Simulation summary

3C polytype of SiC (F-43m) with titanium substituting for 6.25% of the silicon at a dopant density of 3.0×10²¹ cm⁻³, periodic array of neutral dopants, at the undoped r2SCAN lattice, no spin-orbit coupling by TASK on r2SCAN geometries (remark: not checked against measurements) -> average energy of the second-lowest Ti d state in the conduction band above the valence-band edge 4.80 eV, bottom of the second Ti d level from the bottom in the conduction band, referenced to the valence band maximum 4.52 eV, maximum energy of the second-lowest Ti d level within the conduction band above the VBM 5.10 eV, fractional occupation of the second-lowest Ti d level in the CB 0.0 %, percentage of the second-lowest Ti d level in the conduction band residing on the Ti atom 48 %
Ti-substituted rutile GeO2 (P42/mnm) ([Ti] = 1.5×10²¹ cm⁻³, 4.17% of Ge sites), periodic array of neutral dopants, at the undoped r2SCAN lattice, no spin-orbit coupling by LAK on r2SCAN geometries (remark: not checked against measurements) -> average energy of the second-lowest Ti d state in the conduction band above the valence-band edge 5.90 eV, bottom of the second Ti d level from the bottom in the conduction band, referenced to the valence band maximum 5.43 eV, maximum energy of the second-lowest Ti d level within the conduction band above the VBM 6.36 eV, fractional occupation of the second-lowest Ti d level in the CB 0.0 %, percentage of the second-lowest Ti d level in the conduction band residing on the Ti atom 40 %